First-principles data

compound; system; method; remark; core-level In 3d binding-energy shift (relative to its element's mean in the defect-free film) [eV]
low-density a-InGaZnO4 model with ρ = 5.24 g·cm⁻³; "In atom (with a share of the trapped electrons; neighbours O at 2.10, 2.12 and 2.15 Å; nearest metal Ga at 2.60 Å; 4.62 Å from the defect) at interstitial H (charge -1; as a hydroxyl; nearest metals Ga at 2.5 Å, In at 2.6 Å, In at 2.8 Å, In at 2.8 Å and In at 3.1 Å)"; r2SCAN ΔSCF; "not checked against measurements; a learned potential made the glass; metals trap two of the electrons, and in HSE06 such forms are almost never as stable as charge +1; without the cell's charged background, about 0.2 eV higher per unit of positive charge"; -0.10
amorphous In2O3; "In atom (with a share of the trapped electrons; neighbours O at 2.19, 2.21, 2.32, 2.36 and 2.38 Å; nearest metal In at 2.89 Å; 3.18 Å from the defect) at interstitial H (charge -1; as a hydroxyl; nearest metals In at 2.7 Å, In at 2.7 Å, In at 2.8 Å, In at 3.0 Å and In at 3.1 Å)"; r2SCAN ΔSCF; "not checked against measurements; a learned potential made the glass; it may ionize in a larger cell; metals trap two of the electrons, and in HSE06 such forms are almost never as stable as charge +1; without the cell's charged background, about 0.2 eV higher per unit of positive charge"; -0.23